| crystal | symmetry | system | functional | remark | m_e* [m0] | observed |
|---|---|---|---|---|---|---|
| Sn2SiGeO8 | Immm | +3% biaxial strain in the (001) plane, other dimensions held | r²SCAN | - | 0.18 | - |
| Janus SnSSe | - | +1% biaxial strain in the (0001) plane | DFT-LDA | - | 0.29 | - |
| Ga2AlN3 | C2/c | - | GGA-PBEsol | doubtful | 0.28 | - |
| Sn3GeSi2N8 | Pm | -0.75% uniaxial strain along [010] | optB88-vdW | - | 0.24 | - |
| Ba2ZrPbO6 | P4/mmm | - | GGA-PBEsol | - | 0.20 | - |
| RbLiTa2O6 | Fm-3m | - | GGA-PBEsol | - | 0.39 | - |
| LiCuGa2Se4 | I-4 | - | GGA-PBEsol | - | 0.12 | - |
| ordered AlP0.75As0.25 | Cm | -3.6% uniaxial strain along [010] | GLLB-SC | - | 0.33 | - |
| ordered Mg0.5Cd0.5S | R-3m | +1.5% biaxial strain in the (0001) plane | GGA-PBE | - | 0.29 | - |
| RbKO | P4/nmm | - | revPBE+D3(BJ) | - | 0.40 | - |
| ordered CuI0.25Cl0.75 | P-43m | -3% biaxial strain in the (111) plane | GGA-PBEsol | - | 0.20 | - |
| PbCd2SSe2 | Imm2 | - | WC | - | 0.37 | - |
| Ba2LaFeO6 | Fm-3m | - | GGA-PBE | - | 1.05 | - |
| orthorhombic Ru2Si3 | - | +3.6% shear strain between [001] and [100] | GGA-PBEsol | - | 1.32 | unstrained Ru2Si3 (orthorhombic, Pbcn): electron mass 3.9 m_e (Hall mobility and Seebeck) |
| HAlO2 | - | 2D form, -1.2% uniaxial strain in its plane, at right angles to a shortest lattice vector | GGA-PBE | doubtful: the differences between the cells may be largely numerical noise or rounding | 0.68 | - |
| AlF3 | Pm-3m | +2% biaxial strain in the (001) plane, other dimensions held | r2SCAN+D3(BJ) | - | 0.55 | - |
| AlN | P63/mmc | -0.75% uniaxial strain along [11-20] | PBEsol+D3 | doubtful | 0.44 | - |
| NaLaTi2O6 | P4/mmm | - | GGA-PBEsol | doubtful | 0.60 | - |
| ordered W0.25Mo0.75S2 | Pmm2 | -1% biaxial strain in the (010) plane | PBE+D3(BJ) | doubtful | 0.66 | - |
| BaSnO2 | P4mm | - | r2SCAN+rVV10 | - | 0.98 | - |
| Cs2PbSnBr6 | Fm-3m | +1.6% uniaxial strain along [001], other dimensions held | revTPSS | - | 0.19 | - |
| ordered Sn0.5Ge0.5O2 | P21/c | - | DFT-LDA | - | 0.15 | - |
| ordered Zr0.25Ti0.75O2 | C222 | +2.4% shear strain between [100] and [010] | r²SCAN | doubtful: the cells may differ in a second way, such as a distortion that only some of them made, so their differences needn't come from the stated change | 0.75 | - |
| Sr2MgGe2O7 | P-421m | +1% uniaxial strain along [001] | rSCAN | - | 0.42 | - |
| ordered Ga0.8Al0.2P | Cm | +1% biaxial strain in the (001) plane | GGA-PBE | doubtful | 0.29 | - |
| ScInO3 | R3c | - | DFT-LDA | - | 0.40 | - |
| WMo2S4Se2 | P3m1 | - | rev-vdW-DF2 | - | 0.66 | - |
| Sc2HfO5 | Cmc21 | - | WC | - | 1.72 | - |
| Al3PAs2 | P3m1 | - | revPBE+D3(BJ) | - | 0.34 | - |
| ordered Sn0.75Si0.25O2 | R-3 | -1% biaxial strain in the (0001) plane | optB88-vdW | - | 0.14 | - |
| zincblende HfC | F-43m | +1.5% uniaxial strain along [001] | GLLB-SC | doubtful | 0.51 | - |
| SrLaInO4 | I4mm | - | r2SCAN+rVV10 | - | 0.69 | - |